Simulation summary

crystal  symmetry  method  result
L12 Fe<sub>3</sub>Ge  -  r²SCAN  ρ<sub>calc</sub> 8.11 g cm⁻³; decomposition energy ΔE<sub>d</sub> (compound minus competing phases) -17 meV atom⁻¹; atomization energy per atom 4.54 eV atom⁻¹; DOS at the Fermi level 0.35 per eV per atom
Mn2ThO6  P-31m  r2SCAN+U  ρ<sub>calc</sub> 6.83 g cm⁻³; decomposition energy ΔE<sub>d</sub> (compound minus competing phases) -23 meV atom⁻¹
Ag<sub>2</sub>AuCl<sub>4</sub>  #2  r2SCAN+rVV10  ρ<sub>calc</sub> 5.61 g cm⁻³; atomization energy per atom 2.71 eV atom⁻¹
AlGeMn<sub>2</sub>Ni<sub>4</sub>  #166  r²SCAN  ρ<sub>calc</sub> 7.70 g cm⁻³; decomposition energy ΔE<sub>d</sub> (compound minus competing phases) 8 meV atom⁻¹; atomization energy per atom 4.46 eV atom⁻¹; DOS at the Fermi level 0.56 per eV per atom
B<sub>2</sub>KO<sub>6</sub>Ta  #31  r²SCAN  ρ<sub>calc</sub> 4.16 g cm⁻³; decomposition energy ΔE<sub>d</sub> (compound minus competing phases) 9 meV atom⁻¹; atomization energy per atom 6.59 eV atom⁻¹
NbRu<sub>2</sub>Zn  #123  r²SCAN  ρ<sub>calc</sub> 10.29 g cm⁻³; decomposition energy ΔE<sub>d</sub> (compound minus competing phases) -32 meV atom⁻¹; atomization energy per atom 5.45 eV atom⁻¹; DOS at the Fermi level 0.42 per eV per atom
BiGdPd<sub>2</sub>  #139  r²SCAN  ρ<sub>calc</sub> 11.58 g cm⁻³; atomization energy per atom 4.36 eV atom⁻¹; DOS at the Fermi level 0.262 per eV per atom
BaRbS<sub>6</sub>Ta<sub>2</sub>  #164  r²SCAN  ρ<sub>calc</sub> 5.21 g cm⁻³; decomposition energy ΔE<sub>d</sub> (compound minus competing phases) 14 meV atom⁻¹; atomization energy per atom 5.21 eV atom⁻¹